Calculated properties

[PBE0-D3(BJ)//ωB97X-D3(BJ)] I⁻ production by DEA to gas-phase NiI(NH2) with Ni(NH2) as the neutral fragment (remark: not checked against measurements): thermodynamic threshold (T = 0 K) = 0.14 eV